Simulation summary

polar orthorhombic (Pca21) ZrO2 with Nd on 6.25% of the cation sites and compensating vacancies on 1.56% of the O sites, (111) film at -2% biaxial strain, one quasi-random Zr30Nd2O63 cell, single domain, axis 1 the long one and 3 along the polarization as counted from fluorite by DFT-r2SCAN (remark: not checked against measurements; functionals disagree widely) -> substrate-clamped piezoelectric constant d33,f in the out-of-plane direction -5.31 pm/V
wurtzite GaN alloyed with Zn and Hf at 8.33% and 8.33% of the cation sites, respectively, (0001) film at +2% biaxial strain, one quasi-random Ga40Zn4Hf4N48 cell, single domain by DFT-PBEsol (remark: the same calculation in r2SCAN+rVV10 missed its lab check) -> substrate-clamped piezoelectric constant d33,f in the out-of-plane direction 5.36 pm/V
Pca2₁ ZrO₂ with 6.25% Sn on the cation sites, (111) film at -2% biaxial strain, one quasi-random Zr30Sn2O64 cell, single domain, axis 1 the long one and 3 along the polarization as counted from fluorite by r2SCAN+rVV10 (remark: not checked against measurements) -> substrate-clamped piezoelectric constant d33,f in the out-of-plane direction -3.55 pm/V